{"compound": "Al4PtRu3", "space_group": "R-3m", "system": "(11-20) surface, d_slab = 8.4 Å", "method": "HSE06 hybrid DFT", "calculated band gap [eV]": 0.00}
{"compound": "GeSbTe3", "space_group": "R3m", "system": "atomically thin sheet, 1-layer slab", "method": "DFT-LDA", "remark": "doubtful", "density of states within about 0.2 eV of the Fermi level [states/eV per atom]": 0.436}
{"compound": "Ge3Si6C", "space_group": "Imm2", "system": "neutral C-on-Ge antisite (site 2 of 3), 50-atom cell", "method": "GFN1-xTB (tight binding)", "density of states within about 0.4 eV of the Fermi level [states/eV per atom]": 0.095}
{"compound": "hexagonal Sb2Te", "system": "Mn atom occupying a Sb lattice site (Mn_Sb) (site 3 of 3), 1 out of 24", "method": "DFT (PBEsol)", "density of states within about 0.4 eV of the Fermi level [states/eV per atom]": 0.245, "spin polarisation near the Fermi level [%]": 15.23, "net spin moment of the cell [μB]": 4.356, "largest spin moment on one atom [μB]": 4.503}
{"compound": "ordered Zn0.5Cd0.5GeO3", "space_group": "R3", "method": "r2SCAN meta-GGA", "hole mass (harmonic mean over directions) [m_e]": 1.885, "energy of mixing from ZnGeO3 and CdGeO3 in the R3c structure [meV/atom]": 25.81}
{"compound": "B2 RuTi", "system": "Ni atom occupying a Ru lattice site (Ni_Ru), 1 out of 16", "method": "DFT-LDA", "remark": "doubtful: it includes the strain energy of another functional's geometry", "substitution energy [eV]": 0.95}
{"compound": "SrMg2Rh2", "space_group": "P4/mbm", "method": "HISS", "calculated band gap [eV]": 0.00}
{"compound": "Sr4GeS5", "space_group": "I4", "system": "neutral Ge vacancy (V_Ge), simulation box of 40 atoms", "method": "DFT (PBEsol)", "remark": "doubtful", "calculated widest gap near the Fermi level [eV]": 1.376}
{"compound": "Hf3O", "space_group": "P6_322", "system": "N atom occupying an O lattice site (N_O), 1 out of 6", "method": "HSE06 hybrid DFT", "substitution energy [eV]": 1.47}
{"compound": "Mo5W2Ta", "space_group": "P4_2/mmc", "method": "LAK", "remark": "doubtful: it includes the strain energy of another functional's geometry", "formation energy [eV per atom]": -0.05}
{"compound": "L10 IrTa", "method": "PET-OMat-S (machine-learned potential)", "elastic constant C44 [GPa]": 117.7, "Poisson's ratio (Hill average)": 0.330, "longitudinal speed of sound in a polycrystal [km/s]": 4.529, "transverse speed of sound in a polycrystal [km/s]": 2.280, "elastic Debye temperature [K]": 301.2}
{"compound": "Cr2FeSe4", "space_group": "C2/m", "method": "DFT-LDA", "density of states within about 0.2 eV of the Fermi level [states/eV per atom]": 0.930, "spin polarisation near the Fermi level [%]": -40.14, "largest spin moment on one atom [μB]": 3.187, "measured": "ordered moment 3.4 μB (monoclinic, for Fe, neutron diffraction)"}